Computed values

According to optB88-vdW//rev-vdW-DF2, CNH adsorbed on Rh(111) already carrying 4.0 C adatoms per square nanometre (1.01 nm² of surface per periodic cell) (remark: the same calculation in rev-vdW-DF2 missed its lab check on clean surfaces) has a formation energy taking CH4(g), NH3(g) and H2(g) as reference states of 1.75 eV and a weakening of adsorption relative to the clean surface (positive if weaker) of 0.27 eV. At the scalar-relativistic LDA level, a single gas-phase pair of neutral S and Ir atoms (lowest electronic state found, relative to the separated-atom limit) (remark: not checked against measurements; lacks spin-orbit coupling, which matters here) shows an interaction energy at a separation of 1.6 Å of -1.203 eV, an interaction energy at a separation of 1.8 Å of -5.316 eV and an interaction energy at a separation of 2 Å of -6.103 eV. At the r2SCAN level, ReAl6 (Cmcm, #63) (remark: not checked against measurements) shows an electron-phonon coupling constant λ of 0.444, a λtr (∥ a) of 0.428, a transport electron-phonon coupling constant λtr along b of 0.447, a λtr,c of 0.505 and an ωln (log-averaged phonon frequency) of 19.6 meV. According to ωB97M-V//r2SCAN+rVV10, (cyclopentadienyl)tris(dimethylamido)hafnium adsorbed on a full inhibitor layer of 1,3-dimethylimidazol-2-ylidene (bound by IMe + H* → C5H9N2*; 0.8 per nm²) on amorphous HfO2 surface bearing 6.7 OH groups per nm² (cell footprint 1.19 nm²) (remark: not checked against measurements; it binds more strongly between the inhibitors; one patch of a glass that a learned potential made) has a molecular ΔE_ads (negative for binding) of -1.43 eV. At the LDA level, zinc blende AlN with La on 16.7% of the cation sites (stress-free, one quasi-random Al40La8N48 cell) (remark: not checked against measurements) shows an energy relative to the wurtzite-type (B4) structure of 0.3 meV per formula unit. At the rev-vdW-DF2//r2SCAN+rVV10 level, the reaction [CHO2]* + MoCl5 → Cl* + [CHO2]MoCl4* at a full inhibitor layer of HCOOH (bound by HCOOH → CHO2* + ½ H2; 5.6 per nm²) on bare TiN(100) surface (cell footprint 1.78 nm²) (remark: not checked against measurements; its electronic state is in doubt) shows a ΔEr for forming the adsorbed products from the non-interacting reactants of -1.03 eV. At the HSE06-D3(BJ)//r2SCAN+rVV10 level, the etch step (*Si)2(*SiCl)SiCl + Cl(g) → (*Si)2SiCl2 + *SiCl• (Cl• breaking the Si-Si dimer bond) on mono-Cl-terminated Si(100)-(2×1) (one Cl bonded to each dimer atom) (simulation cell with a 1.18 nm² cross-section parallel to the surface) (remark: not checked against measurements; without the halogen atom's spin-orbit coupling) shows an adsorption energy of the reactant in the initial state, negative when bound of -0.23 eV and a reaction energy from the separated reactants to the product of -1.60 eV. At the PBE0-D3(BJ)/SMD//B3LYP-D4 level, aqueous hydrolysis of the silicon–nitrogen bond by H2O in silicon nitride modeled as the Si(NH2)(OH)2-NHSiH3 cluster (in neat water with 3 additional explicit waters, associative route) (remark: this method missed its lab check) shows a G(reactant complex) − G(separated reactants) at 25 °C of 10.5 kJ/mol, a G(TS1) − ΣG(isolated reactants) at 25 °C (Si–O bond formation and 2 H transfers) of 44.7 kJ/mol, a Gibbs energy change from the separated reactants to the first intermediate (adduct) at 25 °C of -8.2 kJ/mol, a ΔG of TS2 vs. separated reactants (H transfer, 25 °C) of 25.5 kJ/mol, a Gibbs free energy change from the separated reactants to the second intermediate, an adduct, at 25 °C of 26.7 kJ/mol and a relative Gibbs energy of intermediate 3 (adduct, 25 °C, separated reactants = 0) of 14.7 kJ/mol. At the ωB97M-V//r2SCAN+rVV10 level, the reaction Zn* + Cl* + H(Me2amd)(g) → Zn(Me2amd)* + HCl(g) (Me2amd = N,N'-dimethylacetamidinate) at a top Zn atom (originally bonded to 4 Cl) on delta-ZnCl2 (100) (simulation cell with a 1.82 nm² cross-section parallel to the surface) (remark: not checked against measurements) shows a ΔE_rxn for the ligand-uptake step of 0.25 eV. According to rev-vdW-DF2, Mo(CH2CHCH2)Cp(CO) adsorbed on Mo(111) has a maximum C-C bond length within the adsorbate of 1.46 Å and a d_C–O of the adsorbed species of 1.32 Å. At the rev-vdW-DF2 level, NH(ads) + O(ads) → OH(ads) + N(ads) on Al-terminated Al3Ti(110) (remark: this method missed its lab check; the top lies below the separated reactants or products) shows an activation energy relative to the separately adsorbed reactants of 1.07 eV. At the ωB97X-D3(BJ) level, gaseous RuCpMe⁺ (doublet, cation of: (cyclopentadienyl)(methyl)ruthenium) shows a shortest center-to-ligand Ru-C distance of 1.984 Å, a maximum centre-to-ligand Ru–C distance of 2.310 Å and a C–Ru–Cg angle (Cg = Cp ring centroid) of 127 degrees. At the LDA level, tetragonal (P42/nmc) Hf0.25Zr0.75O2 with Ce on 6.25% of the cation sites (stress-free, one quasi-random Zr23Hf7Ce2O64 cell) (remark: the same calculation in r2SCAN+rVV10 missed its lab check) shows an average low-frequency dielectric constant at constant strain of 41.1, a lowest principal low-frequency permittivity at constant strain, electronic plus ionic of 21.7, an intermediate principal value of the clamped static dielectric tensor of 48.3 and a greatest principal value of the static relative permittivity tensor at zero strain change of 53.2. According to transition-state theory on ωB97M(2)//PBE0-D3(BJ), the gas-phase reaction AlEt3 → AlHEt2 + C2H4 (remark: not checked against measurements) has a log10 of the high-pressure-limit rate constant in s⁻¹ at 200 °C of -2.0, a log10 of the high-pressure-limit rate constant in s⁻¹ at 300 °C of 0.6 and a log10 of the high-pressure-limit rate constant in s⁻¹ at 400 °C of 2.4. At the PBEsol on HSE06 geometries level, interstitial C next to interstitial O in 4H-SiC (P63mc) (4H polytype, charge -1, spin 1/2, about Cs symmetry, nucleus: Si with 4 C at 1.82 to 1.93 Å and 1 O at 1.93 Å, 1.82 Å from the atom with the most spin) (remark: the isotropic part lacks core polarization) shows an isotropic hyperfine interaction with the ²⁹Si nucleus of 21.4 MHz and an axial spin-dipolar term b of the ²⁹Si A-tensor (A∥ = a_iso + 2b) of 0.53 MHz. At the ωB97M-V//PBE0-D3(BJ) level, gaseous MoOCl3 shows a ground-state spin multiplicity of 2.